Calculated properties

crystal  space group  functional  result
orthorhombic C7H3N3O4  Pbcn  r²SCAN+rVV10  mean atoms-in-molecules (AIM) charge on C 0.26 e; mean atoms-in-molecules (AIM) charge on H 0.16 e; mean atoms-in-molecules (AIM) charge on O -0.47 e; mean atoms-in-molecules (AIM) charge on N -0.14 e
C36 Laves phase ScFe2  -  DFT (r2SCAN)  plasma frequency 2.84 eV; Fermi velocity v_F (rms) 2.75 ×10⁵ m/s; bulk resistivity × electron mean free path 20.4 ×10⁻¹⁶ Ω m²; spin polarization of the current 47 %
monoclinic K2V8O21 (potassium vanadium oxide)  C2/m  r²SCAN + spin-orbit coupling  valence-band spin splitting 0.00 meV; k-linear spin-splitting coefficient of the valence band 0.00 eV Å; conduction-electron spin splitting 0.00 meV; conduction-band spin-splitting constant α 0.00 eV Å
monoclinic ZnSe3O9  Cc  DFT (r2SCAN)  mean atoms-in-molecules (AIM) charge on Zn 1.50 e; mean atoms-in-molecules (AIM) charge on Se 2.62 e; mean atoms-in-molecules (AIM) charge on O -1.04 e
orthorhombic Ba3SnS4 (barium tin sulfide)  Pmm2  r²SCAN+rVV10  single-crystal elastic constant C11 73.2 GPa; single-crystal elastic constant C12 27.2 GPa; single-crystal elastic constant C13 45.2 GPa; single-crystal elastic constant C22 52.5 GPa; single-crystal elastic constant C23 11.7 GPa; single-crystal elastic constant C33 72.1 GPa
triclinic Ag-Al compound Ag5Al2  P-1  DFT (r2SCAN)  Fermi-level DOS projected onto Ag 4d orbitals (per eV per Ag atom) 0.045; Fermi-level DOS projected onto Al 3p orbitals (per eV per Al atom) 0.40
monoclinic Ba2GaBiO (barium gallium bismuth oxide)  P21/m  DFT (r2SCAN)  r2SCAN gap without SOC 0.29 eV
hexagonal Hf3CoAl3Si2 (hafnium cobalt aluminum silicide)  P-62m  DFT (r2SCAN)  Fermi-level density of states g(E_F) in the presence of SOC 0.42 per eV per atom; atomisation energy per atom including spin-orbit effects 5.38 eV/atom
HfCu4In  F-43m  DFT (r2SCAN)  absorptive part of the interband relative permittivity at 3 eV 11; absorptive part of the interband relative permittivity at 5 eV 8.1
orthorhombic ordered CaTe0.8S0.2  Immm  r²SCAN+rVV10  single-crystal elastic constant C11 83.4 GPa; single-crystal elastic constant C12 15.4 GPa; single-crystal elastic constant C13 35.8 GPa; single-crystal elastic constant C22 101 GPa; single-crystal elastic constant C23 15.6 GPa; single-crystal elastic constant C33 83.3 GPa
monoclinic BiP2O7  P21/c  DFT (r2SCAN)  density ρ 4.31 g/cc
ScZr4S8  R-3m  DFT (r2SCAN)  G 44.8 GPa; Young's modulus of elasticity 110 GPa; Poisson ratio (ν) 0.22; density ρ 3.99 g/cc; K 64.2 GPa; A_U 0.53
Cs2NaLuAt6  Fm-3m  r²SCAN+rVV10  DOS effective mass m_d* of the conduction band 0.22 m_0; effective conduction band density of states (300 K) 2.6e+18 cm⁻³; ΔE to next CB 0.11 eV; m_h* 1.1 m_0; density of states effective mass of holes 4.3 m_0; N_V (300 K) 2.3e+20 cm⁻³
BaPtAg2In4  R-3m  DFT (r2SCAN)  plasma frequency 5.01 eV; Fermi velocity v_F (rms) 7.90 ×10⁵ m/s; bulk resistivity × electron mean free path 16.5 ×10⁻¹⁶ Ω m²; ω_p,min 1.99 eV; maximum Drude plasma frequency 5.98 eV; electrical resistivity times electron mean free path (ρ·λ) for transport along the best axis 12.0 ×10⁻¹⁶ Ω m²
orthorhombic Ba-Ca-Sn compound Ba3CaSn3  Cmcm  DFT (r2SCAN)  Fermi-level DOS projected onto Ba 5d orbitals (per eV per Ba atom) 0.10; Fermi-level DOS projected onto Ca 3d orbitals (per eV per Ca atom) 0.10; Fermi-level DOS projected onto Sn 5s orbitals (per eV per Sn atom) 0.008; Fermi-level DOS projected onto Sn 5p orbitals (per eV per Sn atom) 0.098
tetragonal Ra2CaCu2HgO6  P4/mmm  DFT (r2SCAN)  in-plane (ab) electron effective mass 0.58 m_0; electron m* (∥ c) 48 m_0